{"formula": "intermetallic Sc2IrCu", "sg": "Fm-3m, No. 225", "xc": "r²SCAN", "bulk modulus [GPa]": 136}
{"formula": "intermetallic FeCo3Al4", "sg": "Im-3m, No. 229", "xc": "r²SCAN", "bulk modulus [GPa]": 200}
{"formula": "Hf3InB5 (hafnium indium boride)", "sg": "P-6m2, No. 187", "xc": "PBEsol", "bulk modulus [GPa]": 192}
{"formula": "Y2Bi12PtRuO24", "sg": "R-3", "xc": "r²SCAN", "bulk modulus [GPa]": 66}
{"formula": "MgInBO4", "sg": "Pnma", "xc": "r²SCAN", "bulk modulus [GPa]": 180}
{"formula": "NaSr2Co8Be6Si2", "sg": "P4/mmm, No. 123", "xc": "r²SCAN", "bulk modulus [GPa]": 45}
{"formula": "RhInSn", "sg": "F-43m", "xc": "PBEsol", "bulk modulus [GPa]": 109}
{"formula": "CuNbMo2Se6 (copper niobium molybdenum selenide)", "sg": "P6_3/mcm, No. 193", "xc": "r2SCAN+rVV10", "bulk modulus [GPa]": 83}